| formula | space group | theory | remark | result |
|---|---|---|---|---|
| P63/mmc Ru(0001) on P4/nmm BaHBr(001) | - | r2SCAN+rVV10 | this method failed a lab check: work of separation | work of separation 0.703 J/m² |
| Re(0001)/CoGa(110) stack | - | r2SCAN+rVV10 | - | work of separation 4.15 J/m²; shortest distance across 2.46 Å; contact potential -0.0367 eV |
| Na2S(110)/SnSe(100) [Pnma] heterostructure, coincidence cell 2 | - | r2SCAN+rVV10 with HSE06 band edges | - | valence offset (film less substrate) -1.77 eV; conduction offset (film less substrate) 0.837 eV |
| ordered K0.5Li0.5Si2N3 | Cm | r²SCAN | - | volume 10.8 Å³/atom |
| P63/mmc MoS2(0001) on P63mc InN(11-20) | - | r2SCAN+rVV10 with HSE06 band edges | - | valence offset (film less substrate) -0.0377 eV; conduction offset (film less substrate) 0.724 eV |
| V3Sn(110)/BeS(110) stack | - | r2SCAN+rVV10 | this method failed a lab check: work of separation | work of separation 2.52 J/m² |
| BaHfN2(001)/BaTe3(001) stack | - | r2SCAN+rVV10 | - | work of separation 0.580 J/m²; shortest distance across 3.32 Å; interface dipole -3.27 eV |
| Bi2Te2S on GeH | - | r2SCAN+rVV10 with HSE06 band edges | - | electron barrier from the lower sheet into the upper -1.75 eV |
| MgF2(110)/GaS(0001) stack, coincidence cell 2 | - | r2SCAN+rVV10 | - | work of separation 0.233 J/m²; shortest distance across 2.96 Å; interface dipole -0.143 eV |
| AlOs2Ta5Zr4(010) | Amm2 | r²SCAN | - | work function 3.41 eV |
| Fm-3m LiCl(100) on Fd-3m C(100) | - | r2SCAN+rVV10 | - | shortest distance across 2.66 Å; interface dipole -0.0117 eV |
| Fm-3m Xe(100) on Pnma BaCeO3(010) | - | r2SCAN+rVV10 | - | work of separation 0.236 J/m²; shortest distance across 3.59 Å; interface dipole 0.357 eV |